DFT results

According to HSE, Ti3Pt3Ge2Si in Imm2 (-0.8% biaxial strain in the (001) plane) has a computed band-gap energy of 1.6 eV.
According to r²SCAN, Ta3V2Al6 in Cmmm has a computed band-gap energy of 0.0 eV.
At the r²SCAN level, Hf3Si4C7 in R3m shows a computed band-gap energy of 1.2 eV.
At the optPBE-vdW level, L12 TiPd3 (under biaxial strain of -3% in the (111) plane, other dimensions fixed) shows a computed band-gap energy of 0.0 eV.
According to HSE, SrAu2Ga2 in P4/nmm (under an applied pressure of 1 GPa) has a computed band-gap energy of 0.0 eV.
According to r²SCAN, Ca3RuFe2O9 in P4/mmm (on the lattice of Sr3RuFe2O9) has a computed band-gap energy of 0.0 eV.
At the HSE level, Pu3Si2 in P4/mbm shows a computed band-gap energy of 0.0 eV.
At the PBEsol+DMFT level, CaCuFeGe2 in I-4m2 (biaxially strained by -1.2% in the (001) plane) (remark: not the ground state) shows a computed band-gap energy of 0.0 eV.
According to HSE, Fe6BGe2 in P-62m has a computed band-gap energy of 0.0 eV.
According to HSE12s, CaCu2S2 in P-3m1 has a computed band-gap energy of 2.6 eV.
According to HSE, Zn7S2Se2Te3 in C2/m has a computed band-gap energy of 0.0 eV.
At the WC level, Pb2MgZnSe4 in Pmmm (at the lattice parameters of Pb2CdZnSe4) shows a computed band-gap energy of 0.0 eV.
According to B3LYP, Hg6Zn4Se2TeS7 in Pm (remark: doubtful) has a computed band-gap energy of 0.3 eV.
At the GLLB-SC level, inverse spinel Mg2TiO4 in Imma shows a computed band-gap energy of 5.0 eV.
At the r2SCAN+rVV10 level, Pb3Si in Pmma shows a computed band-gap energy of 0.0 eV.
According to r²SCAN, Pt3Fe3Cu2 in Cmmm (on the lattice of Ni3Fe3Cu2) has a computed band-gap energy of 0.0 eV.